DFT results

When Ga₂Nb₃ in No. 127 is calculated with isotropic Eliashberg theory in r2SCAN, the superconducting T_c within the isotropic approximation to Eliashberg theory is 0.0 K.